DFT results

crystal & case & functional & remark & segregation energy relative to the slab center (negative = favorable) [eV per Ti] \\
\hline
free-standing (001) slab of monoclinic (P21/c) HfO$_{2}$ with 6 cation layers & 2×1 cell, bare, 1 Ti_Hf per 53 Å² cell, dopants in the outermost cation layer & one-shot HSE06 on r²SCAN+rVV10 orbitals and geometries & the same calculation in r2SCAN+rVV10 missed its lab check; includes a lasting rearrangement of the host & -0.991 \\